DFT results

Crystal  Space group  Case  Functional  Remark  Result
Hf3ScP4  P3m1, No. 156  -  PET-OMAD-S (machine-learned potential)  -  ΔEf -1.41 eV/atom
minium (Pb3O4)  -  +2% biaxial (100) strain at constant perpendicular cell length  r²SCAN  -  elastic strain energy 4.326 meV atom⁻¹; direction-averaged in-plane stress σip (positive for tension) 2.077 GPa
HfV3Mg2C2  P3m1  -  r²SCAN  -  ρ 5.766 g cm⁻³; mean nearest-neighbor separation 2.296 Å; length of lattice vector a 3.060 Å; cell length c 14.34 Å; ⟨d⟩ from the Mg site to its 12 NNs 3.061 Å
SrCo2B2  Fddd, No. 70  -  PET-OMat-S (machine-learned potential)  without LO-TO splitting  highest phonon wavenumber at q = 0 (without LO–TO splitting) 657 cm⁻¹
BaAl2SnO6  P4/mmm, No. 123  same cell size and shape as BaTi2SnO6  r²SCAN  -  mean nearest-neighbor separation 2.095 Å; ⟨d⟩ from the Al site to its 6 NNs 1.983 Å
HfMn2Zn3  P4/mmm, No. 123  -  PET-OMat-S (machine-learned potential)  not the ground state  ΔEf -0.04 eV/atom
C8H18N2O4  C2/m, No. 12  at a pressure of 3 GPa  PET-OMat-S+D3(BJ) (machine-learned potential)  -  lowest zone-center optical phonon frequency (negative if imaginary) -115.7 cm⁻¹
WRuCu  I4mm  -  r²SCAN  -  length of lattice vector a 3.136 Å; cell length c 8.399 Å; ρ 14.01 g cm⁻³; mean nearest-neighbor separation 2.617 Å
CoPd2Zn  P4mm, No. 99  -0.75% biaxial strain parallel to (001)  DFT-LDA  -  net spin moment 0.43 Bohr magnetons per atom
CH3GeNO  Pnma, No. 62  at a pressure of 4 GPa  rVV10  -  effective mass of electrons 0.74 m₀
LiFeCrF6  C2/c  -  r²SCAN  -  net spin moment 0.11 Bohr magnetons per atom
Hg7O3Cl2  Pbcm  +2% biaxial strain in the (001) plane, other dimensions held  DSH+SOC  -  theoretical E_gap 2.17 eV